Computed values

PdCaSi (#129)
functional: GGA-PBEsol
elastic constant C33: 109.8 GPa
elastic constant C44: 37.50 GPa
orientationally averaged unscreened plasma frequency: 4.532 eV
unscreened plasma energy in the basal plane: 5.130 eV
c-axis Drude plasma frequency: 2.997 eV
ρ0λ averaged over transport directions: 12.61 10⁻¹⁶ Ω m²

MgAgBi (P63mc)
functional: r²SCAN
elastic constant C33: 85.27 GPa
elastic constant C44: 6.16 GPa
Poisson's ratio (Voigt–Reuss–Hill average): 0.411
isotropic aggregate VP: 2.930 km s⁻¹
transverse acoustic velocity vT in polycrystalline form: 1.139 km s⁻¹
Debye temperature from elastic constants: 132.2 K

La3AuGa2 (P4/mmm)
functional: GGA-PBEsol
elastic constant C33: 72.02 GPa
elastic constant C44: 29.29 GPa
Poisson's ratio (Voigt–Reuss–Hill average): 0.346
isotropic aggregate VP: 3.329 km s⁻¹
transverse acoustic velocity vT in polycrystalline form: 1.617 km s⁻¹
Debye temperature from elastic constants: 183.8 K

MgTi2LaC (#123)
functional: GGA-PBEsol
elastic constant C33: 201.9 GPa
elastic constant C44: 30.88 GPa
Poisson's ratio (Voigt–Reuss–Hill average): 0.281
isotropic aggregate VP: 5.743 km s⁻¹
transverse acoustic velocity vT in polycrystalline form: 3.171 km s⁻¹
Debye temperature from elastic constants: 393.9 K